Within r2SCAN+SOC, tetragonal BiTl3Te4 (I4/mmm, #139) is found to have an electronic density of states near the Fermi level (within about 0.2 eV) of 0.500 states/eV per atom.